Simulation summary

| Crystal | Symmetry | Method | Remark | Result | observed |
|---|---|---|---|---|---|
| Sc4NiRh2Ag | R-3m | r2SCAN | metallic, and in good metals electrons carry most of the heat | bulk over shear modulus 3.06; longitudinal sound speed 5.14 km/s; transverse sound speed 2.45 km/s; mean sound speed 2.76 km/s; Debye temperature 319 K; minimum lattice thermal conductivity 0.84 W/(m K) | - |
| TiBi<sub>2</sub> | Fddd | r2SCAN | - | plasma frequency 2.19 eV; rms Fermi velocity 3.33 ×10⁵ m/s; resistivity times mean free path 36.8 ×10⁻¹⁶ Ω m²; lowest plasma frequency 2.11 eV; highest plasma frequency 2.27 eV; resistivity times mean free path along best axis 34.6 ×10⁻¹⁶ Ω m² | - |
| zirconium(IV) oxide | Pnma | r2SCAN | - | bulk over shear modulus 1.93; longitudinal sound speed 7.06 km/s; transverse sound speed 3.91 km/s; mean sound speed 4.35 km/s; Debye temperature 567 K; minimum lattice thermal conductivity 1.6 W/(m K) | ZrO2 (phase not stated): longitudinal speed of sound 7020 m/s, or 7.02 km/s (ceramic, sample density 5.70 g/cm3), transverse speed of sound 3660 m/s (ceramic, sample density 5.70 g/cm3) |
| Rb2SnBr6 | I4/m | r2SCAN+rVV10 | - | distance to the next valence band 0.00 eV | - |
| PtGe<sub>2</sub>Te<sub>2</sub>Se<sub>2</sub> | C2/m | r2SCAN+rVV10 | - | volume 25.3 Å³ per atom | - |
| Zr<sub>12</sub>AgAl<sub>3</sub> | P4/mmm | r2SCAN | - | reflectance (450 nm) 55 %; reflectance (550 nm) 56 %; reflectance (633 nm) 58 %; reflectance (650 nm) 59 % | - |
| copper tungsten sulfide | P-42m | r2SCAN+rVV10 shifted to the HSE06 gap | - | refractive index at long wavelengths 2.57; electronic permittivity 6.61; refractive index at 589 nm 2.81; birefringence at long wavelengths 0.284; birefringence at 589 nm 0.362; onset of direct absorption at 1 per μm 2.76 eV | - |
| AgGaSn<sub>2</sub> | P4/mmm | r2SCAN | - | resistivity times mean free path along worst axis 13.7 ×10⁻¹⁶ Ω m² | - |